Crystal; Symmetry; System; Theory; Remark; Result
interstitial O atom in the vicinity of the a-Al2O3/a-InGa3Zn2O8 interface; -; charge-dependent bonding (0: 1 Al + 1 O, -2: 3 Al), 5.4 Å within a-Al2O3 from interface 1; TASK; "one site in one model; a metastable level in HSE06; the same calculation in HSE06 missed its lab check"; "Et − Ev (0/-1), a-InGa3Zn2O8 1.32 eV; Et − Ev (-1/-2), a-InGa3Zn2O8 0.29 eV"
reaction MoO2(acac)2* + H* → MoO2(acac)* + Hacac* on Mo(321) precovered with 7.8 H per nm²; -; 1.67 nm² cell, Hacac: acetylacetone (enol), acac: acetylacetonate; harmonic transition-state theory on r2SCAN+rVV10//rev-vdW-DF2; "the same calculation in rev-vdW-DF2 missed its lab check on clean surfaces' barriers; the barrier may be far too high, as the path may not begin at the reactant's lowest pose; DFT didn't follow the whole path; may be too fast, as any rise to the separated fragments isn't counted"; "log10 of the forward rate constant in s⁻¹ at 200 °C, per site at unit coverages -6.8; log10 of the forward rate constant in s⁻¹ at 300 °C, per site at unit coverages -3.2; log10 of the forward rate constant in s⁻¹ at 400 °C, per site at unit coverages -0.7"
bilayer of GaSe-type Ga2SSe (S-Ga-Ga-Se from the bottom) in AbbA CaaC stacking; -; stacking written from the bottom layer up, anion sites capitalized; rev-vdW-DF2 with spin-orbit coupling; not checked against measurements; "VBM energy at 0.17 of the way from Γ to K, with the vacuum level above the slab set to zero -5.605 eV; wavefunction weight on layer 1 from the bottom at the valence band edge Ev 67 %; wavefunction weight on layer 2 from the bottom at the valence band edge Ev 33 %; EC(Γ) − E_vac,top -4.049 eV; contribution of layer 1 from the bottom to the conduction band minimum 25 %; contribution of layer 2 from the bottom to the conduction band minimum 75 %"
HfH(cyclo[CCHCHCHCH])(NH)Cl adsorbed on Hf/N-terminated HfN(100); -; -; rev-vdW-DF2; -; "Hf–C bond length in the adsorbate 2.30 Å; longest intra-adsorbate C-C bond length 1.46 Å; Hf–Cl bond length in the adsorbate 2.60 Å; Hf–H bond length in the adsorbate 2.12 Å; Hf–N bond length in the adsorbate 2.00 Å"
Ga3AlP4 (gallium aluminum phosphide); P-43m; interstitial platinum (Pt_{i}), chemically ordered alloy; r2SCAN with HSE06 band edges; a lower state may be missing; lowest stable defect charge state 0.00 e
the aqueous cleavage of the Si-N bond of Si(NH2)3-NHSiF3 (a cluster model of silicon nitride) by HF with H3O⁺; -; 3 further explicit waters, etchant at 1 mol/L, its parts already together, associative path; PBE0-D3(BJ)/SMD//B3LYP-D4; this method missed its lab check; "Gibbs free energy of the reactant complex relative to the separated reactants at 25 °C -33.6 kJ/mol; free energy of intermediate 1 (adduct) at 25 °C with respect to the separated reactants -62.5 kJ/mol; relative free energy at 25 °C of the adduct formed as the second intermediate, with the sum of the isolated reactants set to zero -105.7 kJ/mol; relative Gibbs energy of the third transition state (Si-O bond formation, 25 °C, separated reactants = 0) -76.6 kJ/mol; Gibbs energy ΔG at 25 °C of the third intermediate (an adduct) referenced to infinitely separated reactants -92.1 kJ/mol; ΔG‡ of TS4 measured from the separated reactants at 25 °C (step with 4 H transfers) -88.6 kJ/mol"
ALD surface step HCOOH* + O* → HCOO* + OH* on Ru(0001) with 5.9 nm⁻² of preadsorbed O; -; supercell area of 1.02 nm²; harmonic transition-state theory on RPBE//rev-vdW-DF2; -; "log10 of the forward rate constant in s⁻¹ at 200 °C, per site at unit coverages 9.9; log10 of the forward rate constant in s⁻¹ at 300 °C, per site at unit coverages 10.5; log10 of the forward rate constant in s⁻¹ at 400 °C, per site at unit coverages 10.8; log10 of the reverse rate constant in s⁻¹ at 300 °C, per site at unit coverages 8.9"
A-type lanthanum oxide; -; aluminum-hydrogen pair (Al_{La}–H_{i}), charge 0, spin 1/2, about C1 symmetry, nucleus: La with 7 O at 2.33 to 2.80 Å and 1 H at 2.69 Å, with the most spin; PBEsol on HSE06 geometries; "this charge is never the stable one; the cell is far too small for this state"; N↑ − N↓ in the atom's Voronoi cell 0.129 electrons
CuAl2 (copper dialuminide); I4/mcm; Zn randomly substituted for Al, 18% of Al sites, equivalent to 11.9 per 100 total lattice sites; LDA on PBEsol geometries; -; electronic density of states at the Fermi energy, N(EF) 0.37 states/(eV atom)
clean Al(111); -; "F atom (bonded to Mo; F-Mo 1.85 Å) of intact adsorbed MoF6, adsorbed at an areal density of 0.91/nm²"; r2SCAN ΔSCF on r2SCAN+rVV10 geometries; "not checked against measurements; at best metastable, as a reacted form is lower"; "ΔBE(F 1s) vs. F bonded to Mo in MoF6(g) (adsorbate-free surface work function Φ added) -5.27 eV; F 1s BE shift, initial-state part (adsorbate-free surface WF added, reference: F bonded to Mo in gas-phase MoF6) -2.43 eV; F 1s BE shift due to final-state effects, referenced to F bound to Mo in MoF6 vapor (WF of the adsorbate-free surface added to the BE) -2.84 eV"
SiO2(101) (α-cristobalite, 4.9 single silanols/nm²); -; "band of the Hf-O stretch of OH bonded to Hf (mixed with the motion of the slab's own bonds; the highest in wavenumber of 3 such; one mode per cell) at the reacting site before the step Hf-O-H* + SiH(NMe2)3 → Hf-O-SiH(NMe2)2* + HNMe2 (earlier: HfCl4 binds at O-H and loses Cl as HCl, then H2O replaces the grafted group's Cl with OH, releasing HCl (three times)), 1.6 nm² surface cell"; rev-vdW-DF2; "not checked against measurements; less sure, as it couples to atoms that were held"; IR intensity per cell from the dynamic dipole normal to the surface 90 km/mol
Si–N bond cleavage by aqueous OH⁻ in the silicon nitride cluster model Si(OH)3-NHSiH3; -; no further explicit waters, etchant at 1 mol/L, associative path; ωB97M-V/SMD//B3LYP-D4; "this method missed its lab check; with so few waters the barrier may be far off; ωB97M-V's Si-N barriers are far below those from measured etch rates"; "ΔG‡(25 °C, largest rise from reactants or any earlier minimum) 70.1 kJ/mol; common logarithm of the transition-state theory (TST) rate per bond per second in 1 molar etchant at 25 °C 0.5; decimal logarithm of the second-order Eyring rate coefficient per bond in dm³ mol⁻¹ s⁻¹ at 25 °C and infinite dilution 9.4"
Ni adatom on free-standing monolayer SnS (puckered); -; -; hybrid DFT (HSE06); a charge is only barely stable; "highest stable charge state 2 e; lowest thermodynamically stable charge state -2 e"
SiC (silicon carbide); P6_3mc; wurtzite phase, under uniaxial tensile stress in the [10-10] direction; DFT (r2SCAN); -; "true stress σ at a tensile strain of 15% 53.7 GPa; true stress σ at a tensile strain of 17.5% 55.4 GPa; true stress σ at a tensile strain of 20% 54.0 GPa"
Ni3Al (trinickel aluminide); Pm-3m; interstitial nitrogen (N_{i}), ground-state configuration, N adjacent to 6 Ni; DFT (r2SCAN); run without spin, though r2SCAN would give the crystal moments; "shortest N-Ni interatomic distance 1.83 Å; separation of the nitrogen atom from the closest ideal N-neighboring nickel lattice site 1.76 Å"
oxygen vacancy in 3:1:2 amorphous In-Ga-Zn oxide (In:Ga:Zn cation ratio); -; model 4 (168 atoms/cell); HSE06 + transition-state theory with r2SCAN prefactors; "a learned potential made the glass; not checked against measurements; corrected for the glass's own relaxation"; common logarithm of the pre-exponential diffusion constant D₀ in cm² s⁻¹, charge state +2, 100 to 400 °C -0.2
B3 aluminum antimonide; -; niobium on the aluminum site (Nb_{Al}); DD-RSH-CAM; "spin-orbit coupling matters here, and is left out; less sure for a partly filled d or f shell; a charge may not be stable"; "transition level ε(+1/0) measured from the VBM 0.04 eV; donor ionization energy (+1/0) 1.75 eV; transition level ε(-1/-2) measured from the VBM 1.71 eV; transition level ε(-1/-2) measured down from the CBM 0.08 eV"
the reaction Zr(CH3O)(MeCp)2(CH3)* + H* → Zr(CH3O)(MeCp)2* + CH4* on Si-terminated ZrSi2(021) (axes c < a < b); -; -; harmonic transition-state theory on optB88-vdW//rev-vdW-DF2; "the same calculation in rev-vdW-DF2 missed its lab check on barriers; the saddle is only one stage's, and another may be higher; DFT didn't follow the whole path"; "log10 of the forward rate constant in s⁻¹ at 200 °C, per site at unit coverages -3.1; log10 of the forward rate constant in s⁻¹ at 300 °C, per site at unit coverages -0.1; log10 of the forward rate constant in s⁻¹ at 400 °C, per site at unit coverages 2.0; log10 of the reverse rate constant in s⁻¹ at 300 °C, per site at unit coverages -5.0"
the gas-phase abstraction RhCl3 + GeH3 → RhCl2 + GeH3Cl; -; -; r2SCAN-D4//ωB97X-D3(BJ); "the same calculation in ωB97M-V missed its lab check on transition metals' reaction enthalpies; a ground state's spin is unsure"; enthalpy of reaction at 298 K -178.6 kJ/mol
rutile tin dioxide; -; technetium on the tin site (Tc_{Sn}), charge +2, spin 1/2, about D2h symmetry, nucleus: Tc with 6 O at 1.89 to 1.93 Å, part of the defect and with the most spin; DD-PBE0 on HSE06 geometries; not checked against measurements; e²qQ/h of ⁹⁹Tc -27.6 MHz
alpha-alumina; -; hafnium-vacancy pair (Hf_{Al}–V_{Al}), charge -3, spin 1/2, about C1 symmetry, nucleus: O with 3 Al at 1.81 to 1.93 Å and 1 Hf at 2.15 Å, 2.15 Å from the atom with the most spin; DD-PBE0 on HSE06 geometries; -; "Fermi contact hyperfine coupling a_iso of ¹⁷O 2.68 MHz; anisotropic part b of the ¹⁷O hyperfine interaction (A∥ = a_iso + 2b) -4.00 MHz; ¹⁷O CQ 1.97 MHz; N↑ − N↓ in the atom's Voronoi cell 0.056 electrons"
gas-phase oxidative addition of GeH4 to Rh(CH2CHCH2)(CO)2 to form RhH(CH2CHCH2)(GeH3)(CO)2; -; -; ωB97M-V//ωB97X-D3(BJ); "this method missed its lab check on transition metals' reaction enthalpies; a species has a lower, rearranged form"; "enthalpy of reaction at 298 K -21.7 kJ/mol; ΔrG(100 °C, 1 bar) 32.4 kJ/mol; ΔrG(200 °C, 1 bar) 47.3 kJ/mol; ΔrG(300 °C, 1 bar) 62.0 kJ/mol; ΔrG(400 °C, 1 bar) 76.6 kJ/mol"
Pt(CH2CHCH2)(CH2CHCH)* dissociation into Pt(CH2CHCH2)* and CH2CHCH* on Pt(111); -; -; harmonic transition-state theory on r2SCAN+rVV10//rev-vdW-DF2; the same calculation in rev-vdW-DF2 missed its lab check on barriers; "200 °C forward rate constant, log10(k/s⁻¹) 9.1; 300 °C forward rate constant, log10(k/s⁻¹) 9.7; 400 °C forward rate constant, log10(k/s⁻¹) 10.2; log10 of the reverse rate constant in s⁻¹ at 300 °C, per site at unit coverages 8.8"
Rh2Si (rhodium silicide); Pnma; Co2Si structure with b < a < c, sheared on the (010) plane in the [100] direction, remaining stresses relaxed to zero; DFT (r2SCAN); this method missed its lab check; "ideal shear strength (first maximum of the true stress) 13.7 GPa; τ_ideal/G 0.100"
Ta5/Rh(111); -; no reaction with the surface; RPBE; the same calculation in r2SCAN+rVV10 missed its lab check; E_upright/heaped − E_flat 0.79 eV
CoAl; Pm-3m; P migration by the interstitial mechanism; PBEsol + harmonic transition-state theory on rescaled r2SCAN geometries and vibrations; "not checked against measurements; run without spin, though r2SCAN would give the crystal moments; the small cell strains the interstitial, raising its energy; the small cell strains the saddle, raising its energy; most of the impurity would be trapped at vacancies, so a measured diffusivity would be lower"; "base-10 logarithm of the diffusivity D (m²/s) at 100 °C -10.0; base-10 logarithm of the diffusivity D (m²/s) at 400 °C -8.8; base-10 logarithm of the diffusivity D (m²/s) at 800 °C -8.3; activation energy for diffusion from the Arrhenius slope at 400 °C 0.19 eV; log₁₀[D₀/(m² s⁻¹)] at 400 °C -7.4"
clean Ta(110); -; reaction SiH3(NiPr2) → SiH3* + NiPr2* (dissociative adsorption), 1.23 nm² supercell; r2SCAN+rVV10; "this method missed its lab check on barriers; a barrierless path may exist; a lower path may exist"; "energy barrier measured from the adsorbed state 0.20 eV; transition-state energy relative to the separated reactants -2.77 eV"
Li-for-Ti substitution in amorphous Ru50Ti50; -; sample mean, one value per site; DFT (r2SCAN); "not checked against measurements; a learned potential made the glass; only 1 site gave a value; sites were chosen for an easy hop of the host's atom"; "impurity–vacancy binding energy with a neighboring V_Ti (positive values mean attraction) -0.09 eV; Em into a neighbouring V_Ti 0.58 eV"
Al-for-Si substitution at the CSL interface of tetragonal WSi2(110) and WC-type TaN(0001) (Ta-terminated); -; interfacial solute density of one atom per 0.71 nm², 4:9 surface cells in coincidence at 0.2°, TaN side strained by 3.1% and 2.3%; DFT (r2SCAN); "this method missed its lab check; an idealized interface, with no sites tried inside the TaN; the host has moments that may be an artifact; the conductor would break within itself first"; "free-surface minus interface segregation energy per solute atom (Rice-Wang, negative = embrittling), with the solute on the TaN fracture surface 0.96 eV; ΔW_sep (solute on the TaN fracture surface) 0.22 J/m²"
a-Ga-Zn-O (cation ratio Ga:Zn = 2:1); -; "Ga atom (with a share of the trapped electrons; neighbours O at 1.84, 1.92 and 1.99 Å; nearest metal Ga at 2.52 Å; 3.95 Å from the defect) at interstitial H (charge -1; as a hydroxyl; nearest metals Ga at 2.4 Å, Ga at 2.5 Å, Ga at 2.6 Å, Ga at 2.8 Å and Zn at 3.0 Å)"; DFT (r2SCAN); "not checked against measurements; a learned potential made the glass; metals trap two of the electrons; includes a lasting rearrangement of the glass; without the cell's charged background, about 0.2 eV higher per unit of positive charge; with the core hole its sign may differ"; "initial-state Ga 1s core-level shift (CLS) from the mean Ga binding energy in the defect-free film 0.10 eV; initial-state chemical shift of the Ga 1s XPS binding energy from the same atom's defect-free value 0.27 eV"
MoOCl4* → MoOCl3* + Cl* on Si-terminated tetragonal MoSi2(112) with 6.5 Cl/nm² preadsorbed; -; supercell area of 1.24 nm²; harmonic transition-state theory on r2SCAN+rVV10//rev-vdW-DF2; "the same calculation in rev-vdW-DF2 missed its lab check on clean surfaces' barriers; the surface itself rearranges; the layer rearranges into a higher form than its reference, and a lower one may exist; an adsorbed state may be short-lived; the saddle has no imaginary mode on a rigid slab; may include a further rebuilding of the surface; may be too fast, as any rise to the separated fragments isn't counted"; "200 °C forward rate constant, log10(k/s⁻¹) 3.4; 300 °C forward rate constant, log10(k/s⁻¹) 4.6; 400 °C forward rate constant, log10(k/s⁻¹) 5.4"
amorphous Ga-Zn oxide (Ga:Zn = 1:1); -; "O atom (of a hydroxyl; neighbours Ga at 1.89 Å (which has 4 O), Ga at 1.92 Å (4 O); H at 0.982 Å; 0.98 Å from the defect) at interstitial H (charge +1; as a hydroxyl; nearest metals Ga at 2.4 Å, Ga at 2.5 Å, Ga at 2.6 Å, Zn at 2.9 Å and Zn at 3.1 Å)"; r2SCAN with half a core hole; "such values missed their lab check; a learned potential made the glass; includes a lasting rearrangement of the glass"; "O K-edge XAS onset shift vs. the same atom in the defect-free structure 1.51 eV; E_centroid(with defect) − E_centroid(without defect) for the same atom's O K-edge absorption 1.23 eV"